m-HfO2(001)/a-SiO2 heterostructure, O atom (bonded to 2 Si at 1.64 to 1.66 Å and 1 Hf at 2.64 Å; 3.7 Å from the defect's centre; 1.1 Å into the amorphous SiO2 from the interface) at an O vacancy with added 2 H (charge 0; 0.3 Å into the amorphous SiO2 from the interface) in a stack
functional: HSE06 ΔSCF
remark: atoms' shifts narrowly missed their lab check; one small model of the interface; atoms move off their sites; includes this model's interface dipole
core-level O 1s binding-energy shift (relative to the mean line inside the monoclinic HfO2 without the defect): 1.99 eV

α-cristobalite SiO2(101) with 4.9 single silanols per nm², band of the symmetric N-C stretch of CH3 bonded to N (mixed with the rock of CH3 bonded to N; Si-N stretch of N bonded to two C and Si; the higher in wavenumber of 2 such; one mode per cell) at the reacting site after the step O-H* + SiMe2(NMe2)2 → O-SiMe(NMe2)2* + CH4, 1.6 nm² cell
functional: r2SCAN+rVV10
remark: the product may have lower forms
mean length of the stretching bonds: 1.450 Å
Cartesian force constant between the bond's two atoms (along the bond): 21.3 eV/Å²
share of the named motion in the band: 41 %

polar orthorhombic ZrO2 (space group Pca2_1) with 6.25% of the cations replaced by Zn and 6.25% by W, fully relaxed, single Zr28Zn2W2O64 SQS
functional: r²SCAN
mean static permittivity (at fixed strain): 28.5
static permittivity along the long axis a (at fixed strain): 22.6
static permittivity along b (at fixed strain): 30.8
static permittivity along the polar axis c (at fixed strain): 32.0

amorphous phase of In-Ga-Zn-O with 2:1:2 cation stoichiometry, O atom (bonded to 1 In, 1 Ga and 2 Zn; 3.71 Å from the defect) at an O vacancy holding one H (charge +1; as H on metal; the missing O was bonded to 2 In and 1 Zn; nearest metals In at 2.0 Å, Zn at 2.1 Å, In at 2.1 Å, Zn at 2.9 Å and Ga at 3.6 Å)
functional: LAK on r2SCAN geometries
remark: such values missed their lab check; a learned potential made the glass
quadrupole coupling C_Q of ¹⁷O: -1.10 MHz

amorphous In-Ga-Zn oxide (In:Ga:Zn = 10:1:1), O atom (bonded to 3 In; 2.74 Å from the defect) at an O vacancy holding two H (charge +2; as one H on metal and a hydroxyl; the missing O was bonded to 2 In and 1 Ga; nearest metals Ga at 1.8 Å, In at 2.0 Å, In at 2.3 Å, In at 3.2 Å and In at 3.5 Å)
functional: r²SCAN
remark: not checked against measurements; a learned potential made the glass; without the cell's charged background, about 0.2 eV higher per unit of positive charge; with the core hole its sign may differ
initial-state O 1s binding-energy shift (relative to its element's mean in the defect-free film): -0.05 eV
initial-state O 1s binding-energy shift (relative to the same atom without the defect): 0.12 eV

polar orthorhombic (Pca21) Hf0.5Zr0.5O2 with Mg on 6.25% of the cation sites and compensating vacancies on 3.12% of the O sites, (111) film, -2% biaxial strain, Hf15Zr15Mg2O62 SQS cell, homogeneous polarization switching via the tetragonal phase
functional: r2SCAN+rVV10
remark: the tetragonal structure is distorted
volume per cation site (at the transition state): 32.96 Å³
theoretical band gap (at the transition state): 4.4 eV

Br-adsorbed Ag(111) (θ = 1.2 Br/nm², initially adsorbate-free surface), periodic surface cell, 0.86 nm² in area
functional: r2SCAN+rVV10
number of broken back bonds in the cell: 0

elementary step SiH3Cl* → SiH3* + Cl* on RuSi(110) (CsCl structure, Ru/Si termination) precovered with 12.3 F nm⁻², slab area 0.97 × 10⁻¹⁴ cm² per cell
functional: harmonic transition-state theory on rev-vdW-DF2
remark: this method missed its lab check on clean surfaces' barriers; the surface itself rearranges; the layer rearranges into a lower form than its reference; the layer has a lower arrangement that the search missed; the barrier may be far too high, as the path may not begin at the reactant's lowest pose; counts from the reactant's rearranged layer; the top may be too high, as its layer is in a higher form than the reactant's; may include a further rebuilding of the surface; only an estimate, as no saddle converged
log10 of the backward rate constant in s⁻¹ (300 °C, per site at unit coverages): 3.1

regular O atom (as a self-trapping site) near the interface of SiO2 on Si3N4, 2.5 Å into the amorphous SiO2 from interface 1, at a site bonded to 2 Si, Fermi level at the VBM of amorphous Si3N4
functional: r²SCAN
remark: one site in one model; not checked against measurements
formation energy from the neutral site as built (charge 0): 0.00 eV

SiBrCl3* → SiBrCl2* + Cl* on Si-terminated ZrSi2(021) (c < a < b)
functional: optB88-vdW//rev-vdW-DF2
remark: the same calculation in rev-vdW-DF2 missed its lab check; DFT didn't follow the whole path
activation barrier from the adsorbed reactant: 0.25 eV
energy of the transition state relative to the gas-phase reactant: -0.26 eV

monoclinic ZrO2, N(O)-N(O) pair, lowest-energy configuration for each charge state
functional: HSE06
remark: not checked against measurements
relaxation volume (charge +4, Fermi level at the valence band top): 9.7 Å³
relaxation volume (charge +4, Fermi level at the conduction band bottom): 7.4 Å³
slope of the formation energy with tensile biaxial strain in the (001) plane (charge +4, Fermi level at the valence band top): -49 meV/%
slope of the formation energy with tensile strain under uniaxial stress along [100] (charge +4, Fermi level at the valence band top): 55 meV/%

a bilayer of SnSSe (S-Sn-Se from the bottom) on SnS2 in AbC AcB stacking, sites lettered from the bottom, anions in capitals, strained to a common lattice
functional: HSE06-D3(BJ) on r2SCAN+rVV10 geometries
remark: not checked against measurements
electrostatic potential step (vacuum above minus below): 326.2 mV

amorphous phase of In-Ga-Zn-O with 5:1:6 cation stoichiometry, Zn atom (bonded to 4 O; 3.30 Å from the defect) at interstitial H (charge -1; as H on metal; nearest metals Zn at 1.6 Å, In at 2.6 Å, Zn at 2.7 Å, Ga at 3.1 Å and Zn at 3.1 Å)
functional: HSE06 on r2SCAN geometries
remark: such values missed their lab check; a learned potential made the glass; usually not the lowest form at this charge; includes a lasting rearrangement of the glass
quadrupole coupling C_Q of ⁶⁷Zn: 21.0 MHz

4-atom Cu cluster on the bare IrO2(110) surface, unreacted on the surface
functional: r2SCAN+rVV10
remark: this method missed its lab check; may include a change of the surface itself; the thin slab distorts
energy of the heaped or upright form less the flat-lying form: 1.33 eV

reaction TeH(NiPr2)(g) → Te(NiPr2)(g) + H(g)
functional: ωB97M-V//ωB97X-D3(BJ)
remark: not checked against measurements
bond dissociation energy at 0 K: 2.44 eV

hydroxylated wurtzite ZnO(0001), with 5.6 bridging OH per nm², Si atom (bonded to 3 H and Si, and to O of the surface) of intact adsorbed Si2H6, coverage 0.92 per nm²
functional: r2SCAN ΔSCF on r2SCAN+rVV10 geometries
remark: its lab check passed, but had no case like this; the slab has an unscreened polarization field; the slab's own field lowers the top's lines by roughly 0.2 eV against the substrate's; at best metastable, as a reacted form is lower; a bond of the surface opens
core-level Si 2p3/2 binding energy (from the vacuum level of the adsorbate-free surface, calibrated to one measured line): 104.19 eV

NH2/H-terminated Si(100)-(2×1) (one of each per dimer, all NH2 on the same side of the dimer row), B atom (bonded to 3 F, and to N of the surface) of intact adsorbed BF3, 0.85 nm⁻² coverage
functional: HSE06 ΔSCF on r2SCAN+rVV10 geometries
remark: not checked against measurements
core-level B 1s binding-energy shift (relative to B bonded to 3 F in gaseous BF3): -4.88 eV

amorphous In-Zn oxide (In:Zn = 1:2), O atom (bonded to 2 In and 1 Zn at 1.87 to 2.19 Å), defect-free, quenched sample 7
functional: HSE06 on r2SCAN geometries
remark: such values missed their lab check; a learned potential made the glass
quadrupole coupling C_Q of ¹⁷O: -3.39 MHz

bare W(100), one impact of a neutral 25 eV He atom, incident along the normal, on a line that passes 1.21 Å from W at the top and 1.58 Å from W at the top, slab at 0 K, depths below the host's highest atom, negative above it
functional: r2SCAN molecular dynamics
remark: one trajectory, not a mean
distance from the projectile to its nearest atom (at 340.9 fs): 1.66 Å

polar orthorhombic ZrO2 (space group Pca2_1) with 3.12% of the cations replaced by Mg and 3.12% by W, zero stress, single Zr30MgWO64 SQS, homogeneous polarization switching via Pbcm, O ions crossing the cation planes
functional: r2SCAN+rVV10
remark: not checked against measurements
switching barrier: 128.3 meV per formula unit
energy of the reversed state relative to the start, with the dopants left in place: -1.3 meV per formula unit
spontaneous polarization (half the charge switched along c): 67.9 μC/cm²

non-crystalline Al2O3 layer over a non-crystalline InGa3Zn2O8 underlayer, O atom (bonded to 1 Al at 1.84 Å and 2 Ga at 1.84 to 1.94 Å; 0.5 Å into the amorphous Al2O3 from the interface) in a stack
functional: r2SCAN ΔSCF on HSE06 geometries
remark: atoms' shifts narrowly missed their lab check; one small model of the interface
core-level O 1s binding-energy shift (relative to the mean line inside the amorphous Al2O3): 0.01 eV

NbI5* dissociation into NbI4* and I* on Si-terminated NbSi2(10-12) with 7.8 preadsorbed Cl atoms per nm², slab area 1.53 × 10⁻¹⁴ cm² per cell
functional: rev-vdW-DF2
remark: this method missed its lab check on clean surfaces' barriers; the layer has a lower arrangement that the search missed; the surface itself rearranges; counts from the reactant's rearranged layer; the top may be too high, as its layer is in a higher form than the reactant's; any barrier to entering the layer is left out; no saddle, as the path falls straight to the products
energy of the proposed path's top relative to the gas-phase reactant: -0.48 eV

α-NbO2 (I41/a), interstitial N
functional: r²SCAN
remark: this charge state isn't settled
distance from the N atom to its nearest neighbour, Nb (charge +3): 2.09 Å
distance from the N atom to its nearest neighbour, Nb (charge +1): 2.10 Å
distance from the N atom to its nearest neighbour, Nb (charge -3): 2.09 Å

reaction Ir(MeCp)(cod)* + O* → Ir(cyclo[CCH2CH2CHCHCH2CH2CH])(MeCp)* + OH* on Ir(111), cod: 1,5-cyclooctadiene
functional: harmonic transition-state theory on r2SCAN+rVV10//rev-vdW-DF2
remark: the same calculation in rev-vdW-DF2 missed its lab check on barriers; an adsorbate's ring lies on the surface, and has nearly left its metal; a lower path, on which other bonds change too, may exist
log10 of the backward rate constant in s⁻¹ (300 °C, per site at unit coverages): -17.9